DFT results

HSE06 (on a learned potential's structures, which DFT didn't relax again where its forces were small, with any size correction from that potential's own relaxations, and in HSE06's lattice) predicts that tetragonal BaLaMgFeO5 in P4mm (ion: H, by: interstitial, directions: 1) has a HSE06 migration barrier of interstitial H along the lowest-energy path of 0.21 eV.